Calculated properties

- Mo2CoAs3 [#187]: r2SCAN+rVV10 (remark: the magnetic order is undecided) total magnetic moment per atom 0.0 Bohr magnetons per atom
- Mg2WFe [P4/nmm]: DFT (r2SCAN) (remark: the magnetic order is undecided) total magnetic moment per atom 0.7 Bohr magnetons per atom
- SrHgSn [#156]: r2SCAN+rVV10 total magnetic moment per atom 0.0 Bohr magnetons per atom
- CaCu2MnTc4O12 [#71]: r2SCAN+U+rVV10 (remark: the magnetic order is undecided) total magnetic moment per atom 0.0 Bohr magnetons per atom